crystal	symmetry	case	functional	remark	result
C$_2$H$_8$CoN$_2$O$_4$Te$_2$	P2$_1$/c, No. 14	pressure: 8 GPa	B3PW91	-	calculated VBM–CBM gap 1.9 eV
InAlB2N4	I-42m	-	MACE-MPA-0 (machine-learned potential)	-	lowest zone-center optical phonon frequency (negative if imaginary) 215.2 1/cm
B$_4$N$_2$PAs	Cm, No. 8	-	MACE-MPA-0 (machine-learned potential)	without LO-TO splitting	ω$_{max}$(Γ) 830 1/cm
Na$_2$Li$_2$HfS$_2$O$_2$	C2/m, No. 12	-	MACE-MPA-0 (machine-learned potential)	-	average volume per atom 15 Å3/atom